DFT results

DFT (r2SCAN) run on SnBa3O5 [I4/mcm] finished: B/G ratio = 1.91, longitudinal sound velocity v_L = 4.35 km s⁻¹, shear wave velocity = 2.41 km s⁻¹, v_m = 2.69 km s⁻¹, Debye temperature = 303 K, theoretical minimum κ_L = 0.73 W/(m·K)
DFT (r2SCAN) run on SnGa3Au4La2 [P-4m2] (remark: metallic, and in good metals electrons carry most of the heat) finished: B/G ratio = 3.00, longitudinal sound velocity v_L = 3.62 km s⁻¹, shear wave velocity = 1.74 km s⁻¹, v_m = 1.95 km s⁻¹, Debye temperature = 209 K, theoretical minimum κ_L = 0.51 W/(m·K)
DFT (r2SCAN) run on molybdenum trioxide [P4/nmm] finished: B/G ratio = 1.46, longitudinal sound velocity v_L = 6.96 km s⁻¹, shear wave velocity = 4.16 km s⁻¹, v_m = 4.61 km s⁻¹, Debye temperature = 566 K, theoretical minimum κ_L = 1.4 W/(m·K) [lab value: MoO3 (Pnma): Debye temperature 340 K (calorimetric, specific heat)]
r2SCAN+rVV10 run on NiNbSe3 [P21/m] (remark: metallic, and in good metals electrons carry most of the heat) finished: B/G ratio = 1.65, longitudinal sound velocity v_L = 3.34 km s⁻¹, shear wave velocity = 1.93 km s⁻¹, v_m = 2.15 km s⁻¹, Debye temperature = 230 K, theoretical minimum κ_L = 0.52 W/(m·K)
DFT (r2SCAN) run on TaSb3O8 [Pc] finished: B/G ratio = 1.30, longitudinal sound velocity v_L = 5.13 km s⁻¹, shear wave velocity = 3.16 km s⁻¹, v_m = 3.49 km s⁻¹, Debye temperature = 438 K, theoretical minimum κ_L = 1.1 W/(m·K)
DFT (r2SCAN) run on In3CuLa2 [Pmm2] (remark: metallic, and in good metals electrons carry most of the heat) finished: B/G ratio = 1.70, longitudinal sound velocity v_L = 3.87 km s⁻¹, shear wave velocity = 2.22 km s⁻¹, v_m = 2.47 km s⁻¹, Debye temperature = 245 K, theoretical minimum κ_L = 0.52 W/(m·K)
DFT (r2SCAN) run on Ag4Zr3 [I4/mmm] (remark: metallic, and in good metals electrons carry most of the heat) finished: B/G ratio = 2.45, longitudinal sound velocity v_L = 4.61 km s⁻¹, shear wave velocity = 2.37 km s⁻¹, v_m = 2.65 km s⁻¹, Debye temperature = 293 K, theoretical minimum κ_L = 0.72 W/(m·K)
DFT (r2SCAN) run on Sr2Ir5B4 [Fmmm] (remark: metallic, and in good metals electrons carry most of the heat) finished: B/G ratio = 1.79, longitudinal sound velocity v_L = 5.23 km s⁻¹, shear wave velocity = 2.96 km s⁻¹, v_m = 3.29 km s⁻¹, Debye temperature = 402 K, theoretical minimum κ_L = 1.0 W/(m·K)
r2SCAN+rVV10 run on NaCl-type strontium selenide finished: B/G ratio = 1.51, longitudinal sound velocity v_L = 4.40 km s⁻¹, shear wave velocity = 2.61 km s⁻¹, v_m = 2.89 km s⁻¹, Debye temperature = 275 K, theoretical minimum κ_L = 0.55 W/(m·K)
r2SCAN+U run on CaFeV(P2O7)2 [P1] finished: B/G ratio = 1.60, longitudinal sound velocity v_L = 6.00 km s⁻¹, shear wave velocity = 3.50 km s⁻¹, v_m = 3.89 km s⁻¹, Debye temperature = 492 K, theoretical minimum κ_L = 1.3 W/(m·K)
r2SCAN+rVV10 run on CoYB [P4/nmm] (remark: metallic, and in good metals electrons carry most of the heat) finished: B/G ratio = 1.38, longitudinal sound velocity v_L = 5.84 km s⁻¹, shear wave velocity = 3.55 km s⁻¹, v_m = 3.92 km s⁻¹, Debye temperature = 467 K, theoretical minimum κ_L = 1.2 W/(m·K)
r2SCAN+rVV10 run on AuTe2S [P-1] (remark: metallic, and in good metals electrons carry most of the heat) finished: B/G ratio = 2.10, longitudinal sound velocity v_L = 2.03 km s⁻¹, shear wave velocity = 1.09 km s⁻¹, v_m = 1.22 km s⁻¹, Debye temperature = 122 K, theoretical minimum κ_L = 0.26 W/(m·K)